DFT results

Task: estimate the HSE06 hybrid DFT result for a •In≡P2O dangling bond with an added H, near the HfO₂/InP(001) interface with In termination (1.0 Å from interface 2 on the InP side, bottom cation-terminated InP(001) surface in contact with HfO₂) (remark: one site in one model; a lower structure may be missing; a form with H as a separate proton is probably lower; not checked against measurements).
Answer: binding energy (positive if bound) relative to a free H atom (Fermi level at the VBM of InP) 0.52 eV

Task: estimate the HSE06 hybrid DFT result for a Ge dangling bond (backed by three O) with added H near the interface of GeO2 on Ge(001) (3.6 Å into the amorphous GeO2 from interface 2) (remark: one site in one model; a lower structure may be missing; not checked against measurements).
Answer: binding energy (positive if bound) relative to a free H atom (Fermi level at the VBM of Ge) 3.51 eV and binding energy (positive if bound) relative to a free H atom (Fermi level at the CBM of Ge) 3.49 eV

Q: What does HISS give for C_O-H complex near the a-Al₂O₃/a-InGa₃Zn₂O₈ interface (5.9 Å deep in a-InGa₃Zn₂O₈, measured from interface 1) (remark: one site in one model; includes a wider rearrangement of the stack; an unsure charge correction; not checked against measurements)?
A: The binding energy (positive if bound) relative to a free H atom (Fermi level at the CBM of amorphous InGa3Zn2O8) is 2.56 eV.

Q: What does r2SCAN meta-GGA give for the V_C-H complex near the interface of SiO₂ on polar 4H-SiC faces (depth 3.8 Å in the 4H-SiC, SiO₂ on Si-face (0001), interface 1) (remark: one site in one model; the passivant doesn't stay bonded at the defect; not checked against measurements)?
A: The binding energy (positive if bound) relative to a free H atom (charge -1 before and after) is 2.75 eV and the binding energy (positive if bound) relative to a free H atom (Fermi level at the CBM of 4H-SiC) is 2.36 eV.

Q: What does r2SCAN meta-GGA give for S on As's site with added H near the interface of Al2O3 on As-terminated In0.5Ga0.5As(001) (4.0 Å below the upper Al₂O₃/As-terminated In₀.₅Ga₀.₅As(001) interface (interface 1), in the In₀.₅Ga₀.₅As) (remark: one site in one model; not checked against measurements)?
A: The binding energy (positive if bound) relative to a free H atom (charge +1 before and after) is 1.17 eV, the binding energy (positive if bound) relative to a free H atom (charge 0 before and after) is 2.45 eV, the binding energy (positive if bound) relative to a free H atom (Fermi level at the VBM of In0.5Ga0.5As) is 1.74 eV, the binding energy (positive if bound) relative to a free H atom (Fermi level at mid-gap of In0.5Ga0.5As) is 1.84 eV and the binding energy (positive if bound) relative to a free H atom (Fermi level at the CBM of In0.5Ga0.5As) is 1.93 eV.

Task: estimate the r2SCAN meta-GGA result for an O vacancy with added H near the interface of amorphous La2O3 on amorphous SiO2 (0.3 Å into the amorphous SiO2 from interface 1) (remark: one site in one model; includes a wider rearrangement of the stack; its depth differs with its charge; not checked against measurements).
Answer: binding energy (positive if bound) relative to a free H atom (Fermi level at the CBM of amorphous La2O3) 2.83 eV

Task: estimate the HSE06 hybrid DFT result for N on Si's site with added H near the interface of pseudomorphic Si0.75Ge0.25 on Si(001) (Si₀.₇₅Ge₀.₂₅ side of interface 1, d = 7.9 Å) (remark: one site in one model; not checked against measurements).
Answer: binding energy (positive if bound) relative to a free H atom (charge +1 before and after) 2.20 eV and binding energy (positive if bound) relative to a free H atom (charge -1 before and after) 2.04 eV

Q: What does HSE06+D3(BJ) give for an O dangling bond (backed by two Hf) with added H near the interface of amorphous HfO2 on monolayer WS2 (1.2 Å into the amorphous HfO2 from interface 2) (remark: one site in one model; the defect moves or rebonds away from this site; a lower structure may be missing; not checked against measurements)?
A: The binding energy (positive if bound) relative to a free H atom (Fermi level at the VBM of monolayer WS2) is 4.61 eV.

Q: What does HISS give for an H-containing As vacancy near the interface of Al₂O₃ on an In-terminated InAs(001) surface (interface 1 (cation-terminated upper (001) face of InAs under Al₂O₃), 2.0 Å into InAs) (remark: one site in one model; includes a wider rearrangement of the stack; the passivant doesn't stay bonded at the defect; its depth differs with its charge; not checked against measurements)?
A: The binding energy (positive if bound) relative to a free H atom (charge -2 before and after) is 4.03 eV.

Task: estimate the HISS result for a Si dangling bond (backed by two Si and one Ge, a centre of the Pb family) with added H near the interface of SiO₂ on Si₀.₇₅Ge₀.₂₅(001) with the in-plane lattice parameter of the Si₀.₇₅Ge₀.₂₅ fixed to that of Si (Si₀.₇₅Ge₀.₂₅ side of interface 1, d = 0.9 Å) (remark: one site in one model; a lower structure may be missing; the same calculation in HSE06 missed its lab check).
Answer: binding energy (positive if bound) relative to a free H atom (charge 0 before and after) 3.51 eV, binding energy (positive if bound) relative to a free H atom (Fermi level at the VBM of Si0.75Ge0.25) 3.51 eV, binding energy (positive if bound) relative to a free H atom (Fermi level at mid-gap of Si0.75Ge0.25) 3.51 eV and binding energy (positive if bound) relative to a free H atom (Fermi level at the CBM of Si0.75Ge0.25) 3.22 eV

Task: estimate the r2SCAN meta-GGA result for the H-decorated O vacancy close to the interface of Al₂O₃ on Ge(001) (in amorphous Al₂O₃, 0.4 Å from interface 1, where the upper (001) face of Ge meets Al₂O₃) (remark: one site in one model; includes a wider rearrangement of the stack; the carrier is trapped on other atoms nearby; its rebonding leaves an atom further out short of a bond; not checked against measurements).
Answer: binding energy (positive if bound) relative to a free H atom (charge -1 before and after) 3.25 eV

Task: estimate the HISS result for O-deficient site (V_O) with added H close to the a-ZrO₂/a-SiO₂ interface (1.2 Å deep in a-ZrO₂, measured from interface 1) (remark: one site in one model; the defect moves or rebonds away from this site; a lower structure may be missing; the passivant doesn't stay bonded at the defect; includes a wider rearrangement of the stack; an unsure charge correction; its depth differs with its charge; not checked against measurements).
Answer: binding energy (positive if bound) relative to a free H atom (Fermi level at the VBM of amorphous ZrO2) 6.49 eV and binding energy (positive if bound) relative to a free H atom (Fermi level at mid-gap of amorphous ZrO2) 3.57 eV

Task: estimate the r2SCAN meta-GGA result for an N vacancy with added H near the interface of Si3N4 on the polar faces of Al0.25Ga0.75N (1.4 Å into the Al0.25Ga0.75N from interface 1, the metal face, (0001), of Al0.25Ga0.75N against Si3N4) (remark: one site in one model; the passivant doesn't stay bonded at the defect; its depth differs with its charge; not checked against measurements).
Answer: binding energy (positive if bound) relative to a free H atom (charge +2 before and after) 4.07 eV, binding energy (positive if bound) relative to a free H atom (charge +1 before and after) 1.97 eV, binding energy (positive if bound) relative to a free H atom (Fermi level at the VBM of Al0.25Ga0.75N) 3.94 eV and binding energy (positive if bound) relative to a free H atom (Fermi level at mid-gap of Al0.25Ga0.75N) 2.66 eV

Task: estimate the HSE06 hybrid DFT result for the H-decorated O vacancy close to the interface of HfO₂ on Si(001) (in amorphous HfO₂, 2.7 Å from interface 1, where the upper (001) face of Si meets HfO₂) (remark: one site in one model; a nearby site is lower; a lower state of another sort isn't counted; a lower structure may be missing; the passivant doesn't stay bonded at the defect; includes a wider rearrangement of the stack; its depth differs with its charge; not checked against measurements).
Answer: binding energy (positive if bound) relative to a free H atom (Fermi level at the VBM of Si) 2.87 eV

Task: estimate the r2SCAN meta-GGA result for an O vacancy with added H near the interface of HfO2 on GaN(0001) (0.8 Å into the amorphous HfO2 from interface 1, the Ga face, (0001), of GaN against HfO2) (remark: one site in one model; includes a wider rearrangement of the stack; not checked against measurements).
Answer: binding energy (positive if bound) relative to a free H atom (charge +1 before and after) 3.62 eV, binding energy (positive if bound) relative to a free H atom (charge 0 before and after) 1.32 eV, binding energy (positive if bound) relative to a free H atom (charge -1 before and after) 2.81 eV and binding energy (positive if bound) relative to a free H atom (Fermi level at the CBM of GaN) 2.73 eV

Q: What does r2SCAN meta-GGA give for C on O's site with added H near the interface of amorphous Al2O3 on amorphous InGaZnO4 (0.1 Å into the amorphous InGaZnO4 from interface 2) (remark: one site in one model; includes a wider rearrangement of the stack; an unsure charge correction; its depth differs with its charge; the defect moves or rebonds away from this site; not checked against measurements)?
A: The binding energy (positive if bound) relative to a free H atom (charge +3 before and after) is 3.97 eV.

Q: What does HISS give for N on O's site with added H near the interface of amorphous Al2O3 on amorphous InGaZn4O7 (2.2 Å into the amorphous InGaZn4O7 from interface 1) (remark: one site in one model; not checked against measurements)?
A: The binding energy (positive if bound) relative to a free H atom (charge 0 before and after) is 4.23 eV and the binding energy (positive if bound) relative to a free H atom (Fermi level at the CBM of amorphous InGaZn4O7) is 3.16 eV.

Task: estimate the HSE06 hybrid DFT result for a near-interface Si DB (three Si back bonds) with extra H in HfSiO₄/Si(001) (0.7 Å inside the Si from interface 1, where its top (001) surface meets HfSiO₄) (remark: one site in one model; a lower structure may be missing; this method missed its lab check).
Answer: binding energy (positive if bound) relative to a free H atom (charge 0 before and after) 3.42 eV, binding energy (positive if bound) relative to a free H atom (Fermi level at the VBM of Si) 3.31 eV, binding energy (positive if bound) relative to a free H atom (Fermi level at mid-gap of Si) 3.42 eV and binding energy (positive if bound) relative to a free H atom (Fermi level at the CBM of Si) 3.22 eV

Task: estimate the HSE06 hybrid DFT result for C_O-H complex near the a-SiO₂/a-InGaZnO₄ interface (6.7 Å deep in a-InGaZnO₄, measured from interface 2) (remark: one site in one model; includes a wider rearrangement of the stack; an unsure charge correction; the passivant doesn't stay bonded at the defect; not checked against measurements).
Answer: binding energy (positive if bound) relative to a free H atom (charge +5 before and after) 4.54 eV

Task: estimate the HISS result for N_O-H complex near the a-Al₂O₃/a-In₃GaZn₂O₈ interface (2.4 Å deep in a-In₃GaZn₂O₈, measured from interface 1) (remark: one site in one model; includes a wider rearrangement of the stack; the passivant doesn't stay bonded at the defect; its depth differs with its charge; not checked against measurements).
Answer: binding energy (positive if bound) relative to a free H atom (charge +4 before and after) 3.05 eV

Task: estimate the HSE06+D3(BJ) result for an O dangling bond (backed by one Si) with added H near the interface of amorphous SiO2 on monolayer MoS2 (0.8 Å deep in a-SiO₂, measured from interface 2) (remark: one site in one model; a lower structure may be missing; this method missed its lab check).
Answer: binding energy (positive if bound) relative to a free H atom (Fermi level at mid-gap of monolayer MoS2) 4.88 eV and binding energy (positive if bound) relative to a free H atom (Fermi level at the CBM of monolayer MoS2) 3.82 eV

Task: estimate the HISS result for C_O-H complex near the a-HfO₂/a-In₃GaZn₂O₈ interface (2.5 Å deep in a-In₃GaZn₂O₈, measured from interface 1) (remark: one site in one model; not checked against measurements).
Answer: binding energy (positive if bound) relative to a free H atom (charge -1 before and after) 4.27 eV

Task: estimate the HISS result for W on Ga's site with added H near the interface of amorphous Al2O3 on β-Ga2O3(-201) (distance into β-Ga₂O₃ from interface 1: 7.0 Å) (remark: one site in one model; the passivant doesn't stay bonded at the defect; its depth differs with its charge; not checked against measurements).
Answer: binding energy (positive if bound) relative to a free H atom (charge +2 before and after) 2.17 eV, binding energy (positive if bound) relative to a free H atom (charge +1 before and after) 1.47 eV and binding energy (positive if bound) relative to a free H atom (Fermi level at the VBM of β-Ga2O3) 4.90 eV

Q: What does r2SCAN meta-GGA give for Mg_Ga-H complex near the a-HfO₂/a-InGa₃Zn₂O₈ interface (2.9 Å deep in a-InGa₃Zn₂O₈, measured from interface 1) (remark: one site in one model; its depth differs with its charge; not checked against measurements)?
A: The binding energy (positive if bound) relative to a free H atom (Fermi level at the VBM of amorphous InGa3Zn2O8) is 4.94 eV.